Computed values

hybrid DFT (HSE06) gives MgCN₂ in R3̄m, #166 (-1% uniaxial strain along [0001]) a calculated E_g^dir of 5.823 eV, a directional harmonic mean hole mass ⟨1/m_h*⟩⁻¹ of 1.110 m0, a strain energy of 1.225 meV per atom and a uniaxial normal stress (compression negative) of -3.572 GPa.